Simulation summary

TiSi2 [Fddd], randomly placed Ta atoms on Ti sites, 2.9 per 100 lattice sites, or 9% of the Ti sites
functional: PBEsol
volumetric mass density: 4.62 g cm⁻³
(V − V_perfect)/V_perfect at equal number of lattice sites (uncertainty ≥ 0.5 pp): 0.3 %

Pt(CH2CHCH2)(CH2CHCH)* on Pt(111)
functional: RPBE//rev-vdW-DF2
remark: the same calculation in rev-vdW-DF2 missed its lab check
energy of formation from Pt(s), CH4(g) and H2(g): 6.99 eV

the gas-phase ligand exchange ScCl3 + Si(CH3)3(N(CH3)2) → Sc(N(CH3)2)Cl2 + SiCl(CH3)3
functional: transition-state theory with Eckart tunneling on PBE0-D3(BJ)//ωB97X-D3(BJ)
remark: not checked against measurements; overstated, as the saddle lies below the reactants; the pair may be trapped as a complex
log10 of the bimolecular rate constant in cm³/(molecule·s) at 100 °C (high-pressure limit): -17.4
log10 of the bimolecular rate constant in cm³/(molecule·s) at 200 °C (high-pressure limit): -17.1
log10 of the bimolecular rate constant in cm³/(molecule·s) at 300 °C (high-pressure limit): -16.9
log10 of the bimolecular rate constant in cm³/(molecule·s) at 400 °C (high-pressure limit): -16.8

rock salt GaN with Mg on 4.17% of the cation sites and Sn on 4.17% of the cation sites, stress-free, one quasi-random Ga44Mg2Sn2N48 cell
functional: PBEsol
remark: not checked against measurements
cell length a: 4.243 Å